Calculations on the (301) surface of AgCd8 in I4/mmm with r²SCAN yield a γ$_{surf}$ of 0.4 J/m2.

With r²SCAN, we obtain for the (02-21) surface of Zr4W3Re5 in R-3m a γ$_{surf}$ of 3.0 J/m2.

With r²SCAN, we obtain for the (01-15) surface of α-Ga2O3 in R-3c a γ$_{surf}$ of 1.6 J/m2.

With r²SCAN, we obtain for Nb$_{12}$TlInSi$_{4}$C$_{6}$(11$\bar{2}$1) in P$\bar{6}$, #174 a γ$_{surf}$ of 2.0 J/m2.

With r²SCAN, we obtain for TlLa$_{3}$Hf$_{5}$Se$_{3}$S$_{10}$(001) in C2/m, #12 a γ$_{surf}$ of 0.1 J/m2.

With r²SCAN, we obtain for Sr$_{3}$LaTi$_{4}$O$_{12}$(310) in Im$\bar{3}$, #204 a γ$_{surf}$ of 1.5 J/m2.

Calculations on TeClF$_{5}$(001) in P1, #1 with r²SCAN+rVV10 yield a γ$_{surf}$ of 0.1 J/m2.

With r²SCAN, we obtain for the (001) surface of CuInSnS4 in Imma a γ$_{surf}$ of 0.4 J/m2.